First-principles data

rev-vdW-DF2 run on reaction Ru(CH3)Cp(CO)2* → RuCp(CO)2* + CH3* on Ru(0001) (remark: it probably has a faster way to split) finished: transition-state Ru–C bond length for the bond being broken = 2.47 Å, ν_imag of the transition state (magnitude, slab frozen) = 356 1/cm, net atomic Bader charges summed over the adsorbate in the transition state = -0.87 e, zero-point energy contribution to the forward activation barrier = -0.10 eV